First-principles data

r²SCAN, from the optical spectrum run on SrY5P2S4 in P-3m1 finished: plasma energy of the free electrons = 4.16 eV
r²SCAN, from the optical spectrum run on Sc7Se8 in Fm-3m, no. 225 finished: plasma energy of the free electrons = 4.21 eV